ordered Hf0.4Zr0.6S1.4Se0.6, 2D slab by HSE06 → ionization potential 6.54 eV
(010) C2 Co1 La1 surface (Cc, no. 9), thickness t = 5.4 Å by AM05 → ionization potential 2.55 eV
(100) Ge1 Mg1 Mn1 surface (P4/nmm, no. 129), thickness t = 5.7 Å by r2SCAN+rVV10 → net magnetic moment 1.09 μB per atom
Au1 Ca1 Zn2, (010) thin film, ≈10-Å-thick layer, indices in the ordered crystal's lattice basis by PBEsol → lattice constant a 4.491 Å, lattice constant b 6.784 Å, mean distance to the nearest neighbour 2.659 Å, height between the outermost atoms 8.191 Å
(001) Al1 Pd4 surface (P213, no. 198), thickness t = 13.2 Å by MS-B86bl (remark: doubtful: it includes the strain energy of another functional's geometry) → surface energy 1.67 J/m²
YPd3Au4 (Immm), (100) surface, 4.0 Å film by r2SCAN+SOC (remark: doubtful: it includes the strain energy of another functional's geometry) → surface energy 1.38 J/m²
ordered Mg0.25Cd0.25Hg0.5Se (P3m1, no. 156), neutral O_i defect, supercell of 32 atoms by sX-LDA → calculated widest gap near the Fermi level 0.698 eV, calculated gap between filled and empty levels 0.698 eV
C1 Ge1 Si6 (Amm2, no. 38), Bi_Ge defect, substitution level 1/4 by r2SCAN → density of states within about 0.4 eV of the Fermi level 0.116 states/eV per atom
Ga1 Ta1 V2 (P4/mmm, no. 123), Pb_Ga defect, substitution level 1/8 by r2SCAN+rVV10 → density of states within about 0.4 eV of the Fermi level 0.801 states/eV per atom
Al2 Co1 Fe4 (R-3m, no. 166), neutral Fe_Al defect, supercell of 28 atoms by r2SCAN → density of states within about 0.4 eV of the Fermi level 0.632 states/eV per atom, spin polarisation near the Fermi level -41.38 %, net spin moment of the cell 46.88 μB, largest spin moment on one atom 2.895 μB
Ir1 Sn1 Zr1 (P-62c, no. 190), Ga_Sn defect, substitution level 1/12 by r2SCAN → density of states within about 0.4 eV of the Fermi level 0.341 states/eV per atom
KPbBr3 (Cmcm) by r2SCAN+D3(BJ) (remark: doubtful: the result may have an error that comes from the set-up or the analysis) → mean electron effective mass 0.54 electron masses
Cu1 In3 La1 (Fmm2, no. 42) by r2SCAN → bulk modulus 69 GPa
(110) Ta5 W3 surface (P4/mmm, no. 123), thickness t = 6.8 Å by HSE06 → work function 4.87 eV
Rh1 Sc3 (Pnma, no. 62) by PET-OMat-S (machine-learned potential) → formation energy -0.52 eV per atom
Co2 Ir1 Ti3 (P4/mmm, no. 123), Pt_Co defect, substitution level 1/8 by PBEsol (remark: doubtful) → lattice constant a 2.916 Å, lattice constant c 9.584 Å, mean distance from the doped site to its 8 nearest neighbours 2.641 Å, change in volume per atom 1.694 %
CaFeNiAs2, (100) film, about 8 Å thick, with P for the outermost As by PBEsol → calculated band gap 0.00 eV
Sr3RuC4 (C2/m), (010) surface, 3.7 Å film by HSE06 (remark: doubtful: it includes the strain energy of another functional's geometry) → surface energy 0.77 J/m²
In1 N1, Li_In defect, substitution level 1/18 by PBEsol (remark: doubtful) → net spin moment of the cell 0.147 μB, largest spin moment on one atom 0.036 μB
(10-10) Cr1 K1 S2 surface (P-3m1, no. 164), thickness t = 12.4 Å by SCAN+rVV10 → net magnetic moment 0.75 μB per atom
Al1 Ni2 Pt2 Si7 (Fmm2, no. 42) by PBEsol (remark: doubtful) → energy of mixing from NiPtAl4 and NiPtSi4 in the P4/mmm structure -50.72 meV/atom
Cs1 Cu1 Se1 (Cmcm, no. 63), neutral Cs_i defect, supercell of 36 atoms by PBEsol (remark: doubtful) → net spin moment of the cell 0.238 μB, largest spin moment on one atom 0.006 μB
Pd1 Pt3 S8 (R-3m, no. 166) by PET-MAD-S 1.6+D3(BJ) (machine-learned potential) → volume 18.9 Å³ per atom
BaBi2O6 (Fddd), (010) surface, 4.0 Å film by HSE06 → electron affinity 4.76 eV
Cd2ZnSe3, (110) film, about 8 Å thick ({21-30} on the underlying hexagonal axes), with Te for the outermost Se by vdW-DF2 → electron affinity 4.45 eV
Pb4SSe2Te (C2/m), (001) surface, 14.2 Å film by r2SCAN → electron affinity 4.11 eV
Ge1 Sc5 Se5 (C2/m, no. 12) by PET-OMAD-S (machine-learned potential) → formation energy -1.61 eV per atom
Y4AuAl3 (P4/mmm), neutral Y vacancy (14-fold site), 32-atom cell, from the pure elements by r2SCAN+SOC (remark: doubtful: it includes the strain energy of another functional's geometry) → formation energy 1.58 eV
Tl4CdHgSe4 (P2/m) by GLLB-SC (remark: doubtful) → mean electron effective mass 0.27 electron masses
Ga1 Mg6 Sn1 (P4/mmm, no. 123), neutral v_Mg defect (next to 4 Ga and 8 Mg), 32-atom cell, chemical potentials of the pure elements by vdW-DF3-opt1 → formation energy 0.53 eV
(10-11) Ag1 Mg6 Pt2 surface (P-3m1, no. 164), thickness t = 7.2 Å by r2SCAN → density of states within about 0.2 eV of the Fermi level 0.401 states/eV per atom
(11-20) B4 Ca1 Nb1 surface (P6/mmm, no. 191), thickness t = 9.3 Å by SOGGA → density of states within about 0.2 eV of the Fermi level 0.387 states/eV per atom